First-principles data

Nb12PdIn3 (space group Pmmm); DFT (r2SCAN); states at the Fermi level per eV per atom of its element (Nb 4d) 1.42; states at the Fermi level per eV per atom of its element (Pd 4d) 0.57; states at the Fermi level per eV per atom of its element (In 5s) 0.035; states at the Fermi level per eV per atom of its element (In 5p) 0.32
Ho2SiO4Se (space group Pbcm); DFT (r2SCAN); hole mass (along b) 0.32 m_e; hole mass (along c) 19 m_e; hole mass (along a) 19 m_e
C12H14O4Zn (space group Cc); hybrid DFT (HSE06); calculated least direct gap 6.37 eV; calculated band gap with spin-orbit coupling 6.37 eV
TiW3B4 (space group Pmm2); DFT (r2SCAN); states at the Fermi level per eV per atom of its element (Ti 3d) 0.71; states at the Fermi level per eV per atom of its element (W 5d) 0.54; states at the Fermi level per eV per atom of its element (B 2p) 0.081
palladium selenite (space group C2/m); r2SCAN+rVV10 shifted to the HSE06 gap; refractive index at 589 nm (at 51° from a) 2.11; refractive index at 589 nm (at 23° from c) 2.22; refractive index at 589 nm (along b) 2.46
C4H16Cd2O15S (space group C2/c); r2SCAN+rVV10; energy above hull 72 meV/atom; cohesive energy 4.14 eV/atom; density 2.63 g/cm³
Rb5YO4 (space group Pmmn); r2SCAN+rVV10; electron density of states mass 0.47 m_e; effective density of conduction states at 300 K 8.1e+18 per cm³; distance to the next conduction band 1.45 eV; hole mass 5.0 m_e; hole density of states mass 7.3 m_e; effective density of valence states at 300 K 4.9e+20 per cm³
YPtCu4 (space group F-43m); DFT (r2SCAN) (remark: metallic, and in good metals electrons carry most of the heat); bulk over shear modulus 2.91; longitudinal sound speed 4.49 km/s; transverse sound speed 2.18 km/s; mean sound speed 2.45 km/s; Debye temperature 301 K; minimum lattice thermal conductivity 0.84 W/(m K)
PtAg2Au6 (space group C2/m); DFT (r2SCAN); plasma frequency 6.97 eV; rms Fermi velocity 10.4 ×10⁵ m/s; resistivity times mean free path 10.9 ×10⁻¹⁶ Ω m²; lowest plasma frequency 6.63 eV; highest plasma frequency 7.34 eV; resistivity times mean free path along best axis 10.0 ×10⁻¹⁶ Ω m²
K2RuO4 (space group Pnma); DFT (r2SCAN); field gradient Vzz (Ru) 0.53 ×10²¹ V/m²; field gradient's asymmetry (Ru) 0.48; quadrupole coupling size (Ru) 5.95 MHz; highest NQR line (Ru) 1.71 MHz
Hf2AgN (space group Cmcm); DFT (r2SCAN); states at the Fermi level per eV per atom of its element (Hf 5d) 0.44; states at the Fermi level per eV per atom of its element (Ag 4d) 0.040; states at the Fermi level per eV per atom of its element (N 2p) 0.049
CeIrAlH2 (space group P63/mmc); DFT (r2SCAN); states at Fermi level with spin-orbit coupling 0.45 per eV per atom
TbGa2 (space group P6/mmm); DFT (r2SCAN); permittivity at 633 nm (ε1) 5.4; permittivity at 633 nm (ε2) 11
Fe2NiGe2 (space group Pmma); hybrid DFT (HSE06); calculated band gap 0.00 eV
Rh2CuZn (space group P4/mmm); DFT (r2SCAN); field gradient Vzz (Zn) -0.04 ×10²¹ V/m²
VAgGa (space group P4/nmm); DFT (r2SCAN); mean Bader charge (V) 0.44 e; mean Bader charge (Ag) -0.20 e; mean Bader charge (Ga) -0.24 e